DFT results

Crystal  Space group  System  Functional  Remark  Result  experiment
Ni<sub>7</sub>Ge  Fm-3m  +3.6% biaxial strain in the (001) plane, other dimensions held  r2SCAN  -  magnetization M 0.50 μB/atom  -
NbNi2Cu  P4/mmm  -  HISS  -  calculated bandgap 0.00 eV  -
Hf2RuZn  P4/mmm  -  AM05  -  calculated bandgap 0.00 eV  -
LiScSn<sub>2</sub>O<sub>6</sub>  R3  +2.4% uniaxial strain along [0001]  PET-OMat-S (machine-learned potential)  without LO-TO splitting  highest phonon wavenumber at q = 0 (without LO–TO splitting) 634 cm-1  -
IBrCl<sub>2</sub>  Cm  -  RPA@r²SCAN  doubtful: it includes the strain energy of another functional's geometry  alloy formation enthalpy from the Cm parent compounds ICl and BrCl 38.96 meV/atom  -
Pt<sub>7</sub>Cu  Fm-3m  -  GFN1-xTB (tight binding)  without LO-TO splitting  highest phonon wavenumber at q = 0 (without LO–TO splitting) 165 cm-1  -
MgInAlTe<sub>4</sub>  I-4  -  HSE06  doubtful  effective mass of electrons 0.21 m_e  -
Hf3WO8  Immm  -  PBEsol  -  lowest q = 0 optical phonon frequency ν<sub>opt</sub> (minus sign if imaginary) 32.91 cm-1  -
MgIn<sub>3</sub>O  Pm-3m  -  N12  without LO-TO splitting  highest phonon wavenumber at q = 0 (without LO–TO splitting) 163 cm-1  -
Ti<sub>3</sub>VGa<sub>2</sub>N<sub>2</sub>  P3m1  -  MACE-MPA-0 (machine-learned potential)  -  shear modulus (VRH average) 88.28 GPa; Young's modulus (Voigt–Reuss–Hill average) 220.8 GPa; C<sub>11</sub> 255.6 GPa; C<sub>12</sub> 72.51 GPa; C<sub>13</sub> 101.1 GPa; C<sub>33</sub> 270.5 GPa  -
rutile IrO<sub>2</sub>  -  -  SevenNet-l3i5 (machine-learned potential)  -  formation energy -0.78 eV atom⁻¹  formation enthalpy = -242 kJ/mol
Cu<sub>2</sub>Ga  P-3m1  -  PBEsol  -  formation energy -0.10 eV atom⁻¹  -
La<sub>2</sub>Al<sub>2</sub>Te  R-3m  -  mBEEF  -  formation energy -1.07 eV atom⁻¹  -
Ga3BN2P2  P-4m2  -  HSE06  doubtful: it includes the strain energy of another functional's geometry  formation energy -0.35 eV atom⁻¹  -
La<sub>2</sub>YAlO<sub>6</sub>  R-3  -  PBEsol  -  formation energy -3.40 eV atom⁻¹  -
Ga2AlN2As  P3m1  at 2 GPa  r2SCAN  -  a 3.386 Å; c 17.03 Å; density ρ 5.291 g/cm³; average nearest-neighbor distance ⟨d<sub>NN</sub>⟩ 2.012 Å; shortest Ga–neighbor distance in the first coordination shell 1.945 Å; longest Ga bond length in the first coordination shell 2.028 Å  -
BaIn<sub>2</sub>O<sub>4</sub>  I4<sub>1</sub>/amd  -  r²SCAN+D3(BJ)-ATM  -  effective mass of electrons 0.31 m_e  -
NbRhNi  I4mm  -  PET-OMat-S (machine-learned potential)  -  formation energy -0.31 eV atom⁻¹  -
V<sub>3</sub>Se<sub>2</sub>  I4/mmm  -  r2SCAN  doubtful: it includes the strain energy of another functional's geometry  formation energy -0.61 eV atom⁻¹  -
TaSn  I4/mmm  -  r2SCAN  -  a 3.447 Å; c 15.09 Å; density ρ 11.10 g/cm³; average nearest-neighbor distance ⟨d<sub>NN</sub>⟩ 2.863 Å; Ta–neighbour distance averaged over the 13 closest atoms 3.063 Å  -
TiNbSiC  P-3m1  -  PBEsol  -  C<sub>33</sub> 333.1 GPa; C<sub>44</sub> 167.9 GPa; Poisson's ratio ν<sub>H</sub> in the Hill approximation 0.254; speed of sound (longitudinal, polycrystalline) 7.781 km/s; polycrystalline transverse sound velocity 4.470 km/s; θ<sub>D</sub> from elastic constants 626.5 K  -
TiTaSi<sub>3</sub>C<sub>5</sub>  P3m1  -  SevenNet-0 (machine-learned potential)  -  lowest q = 0 optical phonon frequency ν<sub>opt</sub> (minus sign if imaginary) 66.40 cm-1  -
PtTi<sub>2</sub>S<sub>3</sub>Se<sub>3</sub>  P3m1  -  rVV10  -  volume per atom 21.2 Å^3/atom  -
CsAuF<sub>6</sub>  R-3  -  PBEsol  -  formation energy -1.58 eV atom⁻¹  -